Computed values

[r²SCAN] a-In-Ga-O (cation ratio In:Ga = 1:1), O atom (bonded to 2 In and 2 Ga; 3.82 Å from the defect) at an O vacancy holding one H (charge +1; as H on metal; the missing O was bonded to 1 In and 2 Ga; nearest metals Ga at 1.8 Å, Ga at 2.2 Å, In at 2.5 Å, Ga at 2.8 Å and In at 3.6 Å) (remark: such values missed their lab check; a learned potential made the glass): nuclear quadrupole coupling constant C_Q of ¹⁷O = 2.26 MHz, η (EFG) = 0.14